Calculated properties

Crystal; Space group; Case; Method; Remark; Result
In5 Rh3 Y2; Cmc21; -; isotropic Eliashberg theory in r²SCAN; -; Tc (iso. Eliashberg, r2SCAN, incl. any SOC correction) 0.8 K
Dy2 O6 S1; C2/c; -; r²SCAN; 4f moments left out; net spin moment 0.00 Bohr magnetons per atom
ordered HgTe0.25Se0.5S0.25; I-42m; (110)-oriented surface; r²SCAN+rVV10; -; surface energy γ 0.31 J/m^2
Co2 Fe1 O4; Imma; -; HSE; -; calculated lowest direct bandgap 2.48 eV
MgHg2Te3; Cc; (101) surface; r²SCAN+rVV10; -; surface energy γ 0.32 J/m^2
Al7 Cu2 Y3; R-3m; (10-11)-oriented surface; r²SCAN; -; surface energy γ 1.42 J/m^2
Dy2 O5 V1; Pnma; -; r²SCAN+U, with PBEsol+U's ε∞; -; static dielectric constant 13.2
Sr2Nb5O9; P4/mmm; -; r²SCAN, from the Fermi surface; -; ⟨ħω_p⟩ 3.09 eV
Cs2 K1; I4/mmm; NM calculation; r²SCAN+rVV10; -; formation energy 0.01 eV per atom
O6 Sc2 Te1; P321; (10-11)-oriented surface; r²SCAN; -; surface energy γ 1.38 J/m^2
UH8C6O6; P-1; -; r²SCAN; -; K0 13 GPa
O4 W1 Y1; Cmmm; -; r²SCAN+U; -; frequency of the lowest-lying optical mode 60 cm^-1